LaNi2Al3 (Cmcm), dilute solid solution of manganese
functional: r2SCAN
remark: it replaces Al
solution enthalpy at the solid solubility limit: 0.13 eV
ΔV: 0.8 Å³ per solute atom
magnetic moment m of the solute: 3.7 μB

gamma-BIBO, O(i)
functional: r²SCAN with HSE06 band edges
remark: further charges may be stable
number of unpaired spins in charge state +1: 1
number of unpaired spins in charge state 0: 0.00
number of unpaired spins in charge state -2: 0.00

YF3 (Pnma), Hf migration by the interstitial mechanism, orthorhombic, charge +2
functional: r2SCAN
remark: At the highest saddle the closed shell isn't the lowest electronic state
barrier to migration in the [0 1 0] direction: 1.29 eV
Em (3D, upper bound): 1.70 eV

Hf2ZrC3 (P-3m1), neutral V(Hf), hafnium-rich environment
functional: r2SCAN
defect formation energy without geometry optimisation: 10.59 eV
change in total magnetic moment: 0.0 μB

SrPdPtBi2 (001) (P2_1/m), terminated by half a plane of Sr, with Pd beneath and, on the other side, terminated by half a plane of Sr, with Bi beneath
functional: r²SCAN+rVV10
averaged surface energy E_surf: 0.99 J m-2
average of the principal surface stresses (mean of both faces, tension positive): 0.0 N/m

YPtAs (10-10) (P6_3/mmc), terminated by 0.5 Y (out of 2 Y), with Pt (out of PtAs), As (out of PtAs), 1.5 Y (out of 2 Y) and PtAs beneath
functional: r2SCAN
mean in-plane tensile surface stress: -0.7 N/m

SnO (tin(II) oxide) (Cmce)
functional: r²SCAN+rVV10
calculated lowest direct bandgap: 2.05 eV
calculated band gap with SOC: 1.63 eV
experiment: SnO (P4/nmm): smallest direct gap = 2.27 eV, band gap = 0.7 eV

MgZnSeS (R3m), N on S's site
functional: r²SCAN with HSE06 band edges
remark: further charges may be stable
(0/-) CTL above the VBM: 0.54 eV
(0/-) CTL below the CBM: 2.48 eV

alpha-molybdic anhydride, Cl(O), Wyckoff position 4c at (0.23, 0.25, 0.03)
functional: r²SCAN+rVV10 with HSE06 band edges
remark: further charges may be stable
ZPL energy for hole capture by the 0 charge state: 2.13 eV
dFC (hole capture, initial charge state 0): 0.59 eV
mean energy of the phonons coupled to hole capture by a centre of charge 0: 82 meV
lower-bound Huang-Rhys factor for capture of a hole by the defect with charge 0: 7.2
classical hole capture barrier (q = 0): 1.00 eV
luminescence band maximum for radiative capture of a hole by the defect with charge 0: 1.54 eV

ordered ZnSe0.5S0.5 (P3m1), V(Se)
functional: DD-RSH-CAM
(2+/0) CTL above the VBM: 1.49 eV
(2+/0) CTL below the CBM: 1.80 eV
(0/2-) CTL above the VBM: 3.13 eV
(0/2-) CTL below the CBM: 0.16 eV

SiSe2 (silicon(IV) selenide) (I4/mcm), Si(Se)
functional: HSE06
remark: further charges may be stable
(0/-) CTL above the VBM: 1.73 eV
(0/-) CTL below the CBM: 0.77 eV

CaFeF5 (P2_1/c)
functional: r²SCAN+U
total magnetic moment per atom: 0.00 Bohr magnetons per atom

CaLa2O4 (Pnma)
functional: r2SCAN
heat of formation: -3.42 eV per atom

Na3SbO3 (I-43m), interstitial Sb
functional: r²SCAN with HSE06 band edges
remark: further charges may be stable
ZPL position for electron capture by a center of charge +1: 2.06 eV
lattice relaxation energy for electron capture by the +1 charge state: 1.19 eV
mean phonon energy ħω for electron capture at q = +1: 30 meV
S (Huang–Rhys, lower bound) for e⁻ capture at q = +1: 39.6
classical NMP barrier (e⁻ capture, initial charge state +1): 0.16 eV
free-to-bound emission peak (radiative electron capture, initial q = +1): 0.87 eV

MoS1.267Te0.733 (P63/mmc), random alloy
functional: HSE06
calculated Eg: 1.37 eV

Y4Zr3O12 (001) (P-1), terminated by 2 O, with Zr beneath, from the bulk band edges
functional: HSE06
ionisation energy: 7.71 eV

ZrRuRhAl (F-43m), (110) surface, ending in ZrRuRhAl over ZrRuRhAl
functional: r2SCAN
mean in-plane tensile surface stress: 3.5 N/m

Sr2Pd2Al (Fdd2), Pd(i) migration, path: the easiest
functional: r²SCAN on a learned potential's paths
activation barrier for hopping: 1.20 eV

Cs3AsS4 (cesium tetrathioarsenate) (Pnma), S(i)
functional: HSE06
remark: further charges may be stable
(2+/0) CTL above the VBM: 0.54 eV
(2+/0) CTL below the CBM: 2.93 eV
(0/2-) CTL above the VBM: 3.23 eV
(0/2-) CTL below the CBM: 0.25 eV

LaSeCl (Pnma), (101) surface, ending in Cl over La, from the bulk band edges
functional: r²SCAN+rVV10
electron affinity: 4.08 eV

Bi2Si2O7 (010) (C2/m), Bi-terminated, with 2 O beneath, from the bulk band edges
functional: HSE06
electron affinity: 2.54 eV

Ag2HgSnTe3S (010) (Cm), Te-terminated, with Ag beneath, from the bulk band edges
functional: r²SCAN+rVV10
electron affinity: 5.25 eV

Pb2O3 (dilead trioxide) (P2_1/c)
functional: r2SCAN
Pb–O nearest-neighbor distance: 2.11 Å

Ca5Ge3O11 (P-1), F(O), 2i position, fractional coordinates 0.29, 0.99, 0.1
functional: r²SCAN with HSE06 band edges
(+/-) CTL above the VBM: 3.72 eV
(+/-) CTL below the CBM: 1.47 eV